DFT-HSE06 run on monoclinic ZrO2, point defect Zr_i, charge -1, spin 1/2, about C1 symmetry, nucleus: Zr with 7 O at 2.10 to 2.36 Å and 1 Zr at 2.63 Å, 5.11 Å from the atom with the most spin (remark: not checked against measurements) finished: ⁹¹Zr quadrupole coupling constant CQ = 43.6 MHz, η = 0.27
transition-state theory on rev-vdW-DF2//r2SCAN+rVV10 run on non-crystalline HfO2 with 6.7 surface OH groups per square nanometer, tetrakis(tert-butoxo)hafnium adsorbed on a full inhibitor layer of (dimethylamino)trimethylsilane (bound by SiMe3(NMe2) + H* → SiC3H9* + C2H7N; 2.5 per nm²), 1.19 nm² surface unit cell (remark: not checked against measurements; crowded by its periodic images; one patch of a glass that a learned potential made; with estimated vibrations) finished: log10 of the first-order rate constant for molecular desorption in s⁻¹ at 150 °C = 12.2
ωB97M-V//ωB97X-D3(BJ) run on gaseous CHFCFCF2 (remark: not checked against measurements) finished: adiabatic ionization energy (AIE) = 7.88 eV
CCSD(T)//ωB97X-D3(BJ) run on the gas-phase dissociative ionization e⁻ + Al(O2CH)3 → Al(O2CH)2 + O2CH⁺ (rearranged) + 2 e⁻ (remark: not checked against measurements) finished: 0 K thermochemical threshold energy = 13.57 eV